formula; space group; case; functional; remark; result
(111)-oriented NpN2 surface; Fm-3m; -; DFT-r2SCAN; -; surface energy σ 0.94 J/m^2
Cs7Sc4VS12; P3m1; -; DFT-HSE06; -; magnetic moment 0.00 Bohr magnetons per atom
MgVBe2; Pmm2; -; DFT-r2SCAN; the magnetic order is undecided; magnetic moment 0.00 Bohr magnetons per atom
ThVO3; Pnma; transition: Néel; HSE06 fit to orders; -; "Néel temperature in the mean-field approximation from a fit to HSE06 energies of magnetic configurations 172 K; Weiss temperature θ from exchange constants fitted to HSE06 spin-configuration energies -179 K; magnon bandwidth W from a fit to HSE06 energies of magnetic configurations 30 meV; magnon velocity from HSE06 energy mapping 11.5 km s⁻¹"